{"formula": "Cu(C5HF6O2)(H2O)4⁺ (aq)", "case": "octahedral, doublet, ligand bound by 2 carbonyl O; ligand, in any protonation state: hexafluoroacetylacetonate", "xc": "B3LYP-D4/C-PCM with no outer waters", "O-H bond length of the most positive H [Å]": 0.972, "zero-point energy [kJ/mol]": 427.4, "coordination number of Cu": 6}
{"formula": "bare C54-TiSi2(001)", "case": "C atom (bonded to 3 H and N; one of 8 alike) of intact adsorbed Ta(NMe2)5, coverage 0.64 per nm²", "xc": "r2SCAN ΔSCF on r2SCAN+rVV10 geometries", "remark": "its lab check passed, but had no case like this; the thin slab distorts; the surface is metastable, as it has a lower form; at best metastable, as a reacted form is lower; the hole is probably overscreened in this small cell", "core-level C 1s binding energy (from the Fermi level, calibrated to one measured line) [eV]": 285.84}
{"formula": "aqueous-phase Si–H scission of SiF3-H by the NH2O⁻ ion", "case": "microsolvated by 3 extra waters, 1 mol/L etchant, associative route", "xc": "ωB97M-V/C-PCM//B3LYP-D4", "remark": "this method missed its lab check", "Gibbs energy barrier at 25 °C (largest rise from the reactants or any minimum reached first, even off the path) [kJ/mol]": 57.5, "log10 of the Eyring rate per bond in s⁻¹ (25 °C, 1 mol/L of etchant)": 2.7}
{"formula": "reaction SiH2I2* → SiHI2* + H* on Si-terminated CoSi2(111) precovered with 2.7 Me-amd per nm²", "case": "1.49 nm² cell, Me-amd: N,N'-dimethylacetamidinate", "xc": "optB88-vdW//rev-vdW-DF2", "remark": "the same calculation in rev-vdW-DF2 missed its lab check on clean surfaces' barriers; the layer rearranges into a lower form than its reference; the layer rearranges into a higher form than its reference, and a lower one may exist; the layer has a lower arrangement that the search missed; the barrier may be too low, as DFT didn't follow the whole path", "reverse activation barrier from the separately adsorbed products [eV]": 1.29}
{"formula": "Al4AsSb3", "sg": "P-43m", "case": "point defect Na_{Al}, chemically ordered alloy", "xc": "r2SCAN+rVV10", "distance from the Na atom to its nearest neighbour, As (charge -1) [Å]": 2.64, "displacement of the Na atom from the lattice site (charge -1) [Å]": 0.45, "distance from the Na atom to its nearest neighbour, As (charge -2) [Å]": 2.64, "displacement of the Na atom from the lattice site (charge -2) [Å]": 0.40}
{"formula": "the reaction Pt(CH2CHCH2)2* → Pt(CH2CHCH2)(CH2CHCH)* + H* on Pt(111)", "xc": "harmonic transition-state theory on optB88-vdW//rev-vdW-DF2", "remark": "the same calculation in rev-vdW-DF2 missed its lab check on barriers", "log10 of the forward rate constant in s⁻¹ (200 °C)": 3.7, "log10 of the forward rate constant in s⁻¹ (300 °C)": 5.4, "log10 of the forward rate constant in s⁻¹ (400 °C)": 6.6, "log10 of the backward rate constant in s⁻¹ (300 °C, per site at unit coverages)": 4.9, "log10 of the reaction probability per collision from the gas (300 °C)": 0.0}
{"formula": "In-Zn-O in the amorphous phase (In:Zn at. ratio 1:3)", "case": "H atom (neighbours Zn at 1.70 Å (which has 3 O), Zn at 1.84 Å (3 O); nearest O at 2.62 and 2.92 Å) at an O vacancy holding one H (charge +1; as H on metal; the missing O was bonded to 2 In and 2 Zn; nearest metals Zn at 1.9 Å, Zn at 2.2 Å, In at 2.4 Å, In at 2.4 Å and Zn at 3.1 Å)", "xc": "r2SCAN", "remark": "such values missed their lab check, which had only other elements; a learned potential made the glass", "quadrupole coupling C_Q of ²H [MHz]": 0.041, "field-gradient asymmetry η": 0.50}
{"formula": "WC", "sg": "P-6m2", "case": "Be migration by the vacancy mechanism, on W's site, paired with a vacancy of W", "xc": "RPBE on r2SCAN geometries", "remark": "the same calculation in r2SCAN missed its lab check; may not be converged with the cell's size", "activation energy of diffusion at a fixed vacancy concentration [eV]": 2.28}
{"formula": "Mg,Mo-codoped polar orthorhombic ZrO2 (Pca2₁) with 6.25% Mg and 6.25% Mo on the cation sites", "case": "stress-free cell, one SQS of composition Zr28Mg2Mo2O64, uniform +P to -P reversal, polar ↔ spacer layers", "xc": "r2SCAN", "remark": "not checked against measurements", "energy of the reversed state relative to the start, with the dopants left in place [meV per formula unit]": 4.7, "spontaneous polarization (half the charge switched along c) [μC/cm²]": 48.0}
{"formula": "Si-O bond cleavage in Si(OH)F2-OH by H2PO4⁻ in aqueous solution", "case": "microsolvated by 3 extra waters, 1 mol/L etchant, associative route", "xc": "r2SCAN-D4/SMD//B3LYP-D4", "remark": "this method missed its lab check; the change with temperature is unreliable", "log10 of the Eyring rate per bond in s⁻¹ (80 °C, 1 mol/L of etchant)": 6.4, "log10 of the Eyring rate per bond in s⁻¹ (160 °C, 1 mol/L of etchant)": 7.0}
{"formula": "hafnium silicate", "sg": "I41/amd", "case": "(Si_{Hf} + Si_{Hf}) complex, charge state +2, total spin 1, approximate point group C1", "xc": "DD-PBE0 on HSE06 geometries", "net spin on all the Hf atoms [electrons]": -0.02, "net spin on all the O atoms [electrons]": 2.03, "net spin on all the Si atoms [electrons]": -0.01}
{"formula": "AbA-BcB-CbC-stacked 3-layer MoS2", "case": "anion positions in capital letters, lowest atomic plane first", "xc": "rev-vdW-DF2", "remark": "not checked against measurements; this method probably binds layers somewhat too strongly", "interlayer binding energy (per interface) [meV/Å²]": 22.68}
{"formula": "molybdenum monocarbide", "sg": "P-6m2", "case": "Be diffusion via vacancies, substitutional on the C site, paired with V_C", "xc": "optB86b-vdW on r2SCAN geometries", "remark": "not checked against measurements", "solute-vacancy binding energy (positive if they attract) [eV]": 0.33}
{"formula": "N transport along the (11-24)/[1-100] symmetric tilt grain boundary in hexagonal close-packed Ru", "xc": "PBEsol", "remark": "the same calculation in r2SCAN missed its lab check", "segregation energy from its most stable site in bulk Ru (negative if bound) [eV]": -1.84}
{"formula": "RuAl", "sg": "Pm-3m", "case": "C-C pair (interstitial C), CsCl type structure, 108-site supercell, 3.06 Å apart, sharing 2 host neighbours, each C beside 2 Al and 4 Ru", "xc": "RPBE on rescaled r2SCAN geometries", "remark": "not checked against measurements", "binding energy (positive if they attract) [eV]": -0.196}
{"formula": "fluorinated HfO2(001) (monoclinic), 7.6 bridging F nm⁻², after adsorption of 3.8 HF nm⁻²", "case": "reaction HF(g) → HF(surface, split or whole), cell area 1.05 nm²", "xc": "rev-vdW-DF2//r2SCAN+rVV10", "remark": "not checked against measurements; the starting surface has a lower form", "mean reaction energy (from zero up to this coverage) [eV]": -1.50, "mean reaction energy (from 1.9 per nm² up to this coverage) [eV]": -1.45}
{"formula": "Mg on Ga's site near the interface of amorphous HfO2 on amorphous InGa3Zn2O8", "case": "0.5 Å into the amorphous InGa3Zn2O8 from interface 2, at a site bonded to 4 O", "xc": "TASK", "remark": "one site in one model; shallow levels aren't counted", "stable charge with the Fermi level at the VBM of amorphous InGa3Zn2O8 [e]": 1, "stable charge with the Fermi level at the CBM of amorphous InGa3Zn2O8 [e]": -1}
{"formula": "heavily carbon-doped InAlP2 (P-4m2) with 12.5% aluminum-site substitution (1.4×10²¹ cm⁻³)", "case": "ordered (non-random) alloy, ordered array of neutral dopants, undoped-host r2SCAN cell, site point group Cs, SOC off", "xc": "TASK on r2SCAN geometries", "remark": "not checked against measurements; another form is close in energy, and other methods may prefer it; the valence band edge is ill-defined", "calculated mean energy of the third-lowest majority-spin impurity band in the gap (above the valence band edge) [eV]": 2.66, "calculated bottom of the third-lowest majority-spin impurity band in the gap (above the valence band edge) [eV]": 2.19, "calculated top of the third-lowest majority-spin impurity band in the gap (above the valence band edge) [eV]": 2.93, "filling of the third-lowest majority-spin impurity band in the gap [%]": 0.0, "share on C of the third-lowest majority-spin impurity band in the gap [%]": 6.0, "share on C's neighbors of the third-lowest majority-spin impurity band in the gap [%]": 21}
{"formula": "Al3Zr", "sg": "I4/mmm", "case": "D023 structure", "xc": "PBEsol on rescaled r2SCAN geometries", "remark": "not checked against measurements", "bulk ballistic conductance per area at 300 K (along [010]) [×10¹⁵ S/m²]": 0.442}
{"formula": "interstitial F in a stack of amorphous HfO2 and amorphous SiO2 between TiN(001) electrodes with 1.7 more O per nm²", "case": "11.1 Å from the electrode's outer plane at interface 1 (with the amorphous HfO2) and 1.1 Å from the boundary between the oxides, in the amorphous HfO2, 8.6×10¹³ per cm²", "xc": "HSE06", "remark": "one site in one model", "number of Bader electrons that the electrode gains from the defect": -0.52, "length of the F atom's shortest bond, to Hf [Å]": 2.130, "Bader charge of the F atom [e]": -0.78}
{"formula": "In-Zn-O in the amorphous phase (In:Zn at. ratio 5:1)", "case": "O atom (bonded to 4 In; to 3 In without the defect; 2.73 Å from the defect) at an O vacancy holding two H (charge +2; as one H on metal and a hydroxyl; the missing O was bonded to 3 In; nearest metals In at 2.0 Å, In at 2.1 Å, In at 2.3 Å, Zn at 3.4 Å and In at 3.6 Å)", "xc": "r2SCAN", "remark": "such values missed their lab check; a learned potential made the glass; the sign means little, as η is near 1", "quadrupole coupling C_Q of ¹⁷O [MHz]": -2.32, "field-gradient asymmetry η": 0.99}
{"formula": "one F adatom on the S-terminated face of free-standing Janus WSSe monolayer (2H phase)", "xc": "HSE06", "remark": "not checked against measurements", "formation energy when neutral (from F2 gas) [eV]": -0.24}
{"formula": "rock salt ZnO with Se on 4.17% of the anion sites", "case": "relaxed lattice, Zn48O46Se2 simulation cell", "xc": "LDA", "remark": "not checked against measurements", "lattice constant a [Å]": 4.267}
{"formula": "Ga-Zn-O in the amorphous phase (Ga:Zn at. ratio 1:1)", "case": "O atom (bonded to 2 Ga and 1 Zn; 3.20 Å from the defect) at an O vacancy (charge +2; the missing O was bonded to 1 Ga and 3 Zn; nearest metals Ga at 2.1 Å, Zn at 2.2 Å, Zn at 2.3 Å, Zn at 2.4 Å and Zn at 3.7 Å)", "xc": "LAK on r2SCAN geometries", "remark": "such values missed their lab check; a learned potential made the glass", "quadrupole coupling C_Q of ¹⁷O [MHz]": 5.93}
{"formula": "amorphous InGaZnO_x (In/Ga/Zn molar ratio 1/3/6)", "case": "Zn atom (bonded to 4 O; 2.42 Å from the defect) at interstitial H (charge +1; as a hydroxyl; nearest metals Zn at 2.4 Å, Zn at 2.4 Å, Zn at 2.5 Å, In at 2.8 Å and Ga at 2.8 Å)", "xc": "HSE06 on r2SCAN geometries", "remark": "such values missed their lab check; a learned potential made the glass; includes a lasting rearrangement of the glass", "quadrupole coupling C_Q of ⁶⁷Zn [MHz]": 11.6}
{"formula": "amorphous InGaZnO_x (In/Ga/Zn molar ratio 2/3/1)", "case": "O atom (bonded to 2 In and 1 Ga at 1.85 to 2.14 Å), defect-free quenched configuration #4", "xc": "r2SCAN with semicore states", "remark": "such values missed their lab check; a learned potential made the glass", "quadrupole coupling C_Q of ¹⁷O [MHz]": 4.71}
{"formula": "amorphous InGaZnO_x (In/Ga/Zn molar ratio 1/4/1)", "case": "O atom (bonded to 1 In and 2 Ga at 1.86 to 2.14 Å), defect-free quenched configuration #6", "xc": "r2SCAN with semicore states", "remark": "such values missed their lab check; a learned potential made the glass", "quadrupole coupling C_Q of ¹⁷O [MHz]": 5.70}
{"formula": "zirconium silicate", "sg": "I41/amd", "case": "(La_{Zr} + H_{i}) complex, charge 0, C1 symmetry, local vibrational mode: the 4th highest of 4, a bend or wag of H across its bond to O, in a phonon gap", "xc": "r2SCAN", "remark": "its lab check passed, but had no case like this", "isotope shift of the harmonic wavenumber (¹⁸O in place of ¹⁶O at an O 0.99 Å from the defect's H) [cm-1]": -5.9}
{"formula": "anatase titanium dioxide", "sg": "I41/amd", "case": "(Mg_{Ti} + H_{i}) complex, charge 0, spin 1/2, about Cs symmetry, nucleus: Mg with 6 O at 2.04 to 2.18 Å, part of the defect, 2.18 Å from the atom with the most spin", "xc": "DD-PBE0 on HSE06 geometries", "remark": "this charge is never the stable one; the isotropic part lacks core polarization", "isotropic ²⁵Mg hyperfine coupling a [MHz]": 1.44, "axial ²⁵Mg hyperfine coupling b (A∥ = a + 2b) [MHz]": -0.26}
{"formula": "hydroxylated h-La2O3(0001) with 10.0 OH nm⁻²", "case": "Al atom (in CH4AlO; bonded to O and C, and to 2 O of the surface) of the adsorbed product of the step O-AlMe2* + H2O → O-AlMe(OH)* + CH4 (earlier: AlMe3 monomer binds at O-H and loses Me as CH4), adsorbed at an areal density of 0.83/nm²", "xc": "HSE06 ΔSCF on r2SCAN+rVV10 geometries", "remark": "its lab check passed, but had no case like this; one of several forms of this termination; the surface is metastable, as it has a lower form; its calibration, in a metal, may not carry over; the product may have lower forms; a little less sure, as it converged slowly", "core-level Al 2p3/2 binding energy (from the vacuum level of the adsorbate-free surface, calibrated to one measured line) [eV]": 76.95}
{"formula": "diffusion of the interstitial N along the coincidence interface of tetragonal WSi2(110) with Ti-terminated TiN(111)", "case": "4:9 supercell match, relative rotation 0.2°, with the strain (1.2% and 0.4%) applied to TiN", "xc": "PBEsol", "remark": "the same calculation in r2SCAN missed its lab check; an idealized interface", "segregation energy from the same defect in bulk WSi2 (negative if bound) [eV]": -3.56}
{"formula": "α-Al2O3", "sg": "R-3c", "case": "F on O's site next to Mg on Al's site, charge +1, spin 1/2, about C1 symmetry, nucleus: O with 4 Al at 1.86 to 2.01 Å, 2.62 Å from the atom with the most spin", "xc": "r2SCAN on HSE06 geometries", "remark": "HSE06, which gave the structure, may spread the hole too far; in a test radical the isotropic part was over 25% off the all-electron value", "isotropic ¹⁷O hyperfine coupling a [MHz]": -3.21, "axial ¹⁷O hyperfine coupling b (A∥ = a + 2b) [MHz]": -6.94}